Simulation summary

formula & symmetry & case & method & result \\
\hline
GaPtScSi & Cmc2$_1$ & - & DFT (r2SCAN) & field gradient's asymmetry (Si) 0.36 \\
Ir$_3$Ni$_3$Mn$_2$ & Pmmm & - & DFT (r2SCAN) & field gradient's asymmetry (Mn) 0.17 \\
Ir$_2$ThCeP$_2$ & P$\bar{3}$m1 & - & DFT (r2SCAN) & field gradient's asymmetry (Th) 0.06; field gradient Vzz (Ir) 43.1 ×10²¹ V/m²; field gradient's asymmetry (Ir) 0.03 \\
HgTlLiTe$_2$ & C2/m & - & r2SCAN+rVV10 & field gradient's asymmetry (Tl) 0.03 \\
Ir$_2$Ni$_8$Co & C2/m & - & DFT (r2SCAN) & field gradient's asymmetry (Co) 0.76; field gradient Vzz (Ir) -2.60 ×10²¹ V/m²; field gradient's asymmetry (Ir) 0.92 \\
PtV$_2$Ti & P4$_2$/mmc & - & DFT (r2SCAN) & field gradient's asymmetry (V) 0.43 \\
IrRh$_2$Ba$_8$ & C2/m & - & r2SCAN+rVV10 & field gradient's asymmetry (Rh) 0.67; field gradient Vzz (Ir) -13.1 ×10²¹ V/m²; field gradient's asymmetry (Ir) 0.26; quadrupole coupling size (Ir) 259 MHz; highest NQR line (Ir) 131 MHz \\
Au$_3$Mg$_5$Ba & Cmcm & - & DFT (r2SCAN) & field gradient's asymmetry (Ba) 0.17 \\
PtIrW & Imm2 & - & DFT (r2SCAN) & field gradient's asymmetry (W) 0.15; field gradient Vzz (Ir) 6.97 ×10²¹ V/m²; field gradient's asymmetry (Ir) 0.49; quadrupole coupling size (Ir) 137 MHz; highest NQR line (Ir) 71.4 MHz \\
Pt$_2$LaSr & P2$_1$/m & - & DFT (r2SCAN) & field gradient's asymmetry (La) 0.50 \\
Bi$_2$Pt$_3$Sb & Cmcm & - & DFT (r2SCAN) & field gradient's asymmetry (Bi) 0.20 \\
Al$_2$Ir$_2$Mn$_2$TiHf & P$\bar{4}$m2 & - & DFT (r2SCAN) & field gradient's asymmetry (Mn) 0.58 \\
In$_5$IrLa$_3$ & P$\bar{6}$2m & - & DFT (r2SCAN) & field gradient's asymmetry (La) 0.01; field gradient Vzz (Ir) -5.85 ×10²¹ V/m²; field gradient's asymmetry (Ir) 0.00 \\
Ca5Zn2Al & I4/mcm & - & DFT (r2SCAN) & field gradient's asymmetry (Zn) 0.70 \\
AuMnRbS$_2$ & Cmme & - & r2SCAN+rVV10 & field gradient's asymmetry (Mn) 0.03 \\
Sn$_2$PtNiLa & P2$_1$/m & - & DFT (r2SCAN) & field gradient's asymmetry (La) 0.02 \\
Y5SnSi2 & I4/mcm & 119Sn Mössbauer spectrum & DFT (r2SCAN) & field gradient's asymmetry (Sn) 0.00 \\
AlCa$_2$Ba & P4/mmm & - & DFT (r2SCAN) & field gradient's asymmetry (Ba) 0.00; field gradient's asymmetry (Ca) 0.00; field gradient's asymmetry (Al) 0.00 \\
IrRuNiTa & Pmmm & - & DFT (r2SCAN) & field gradient's asymmetry (Ru) 0.32 \\
HgCuTlS$_2$ & P2/c & - & r2SCAN+rVV10 & field gradient's asymmetry (Tl) 0.22 \\
Ga$_2$ZnIr$_2$TiLi$_2$ & P$\bar{4}$m2 & - & DFT (r2SCAN) & field gradient's asymmetry (Ir) 1; quadrupole coupling size (Ir) 55.9 MHz; highest NQR line (Ir) 32.2 MHz \\
AuPtRhSc & Pmmm & - & DFT (r2SCAN) & field gradient's asymmetry (Rh) 0.07 \\
GaY$_3$N & Cmcm & - & DFT (r2SCAN) & field gradient's asymmetry (Ga) 0.23; field gradient's asymmetry (N) 0.69 \\
TcHg$_2$TlF$_6$ & P2$_1$/m & - & r2SCAN+rVV10 & field gradient's asymmetry (Tc) 0.12 \\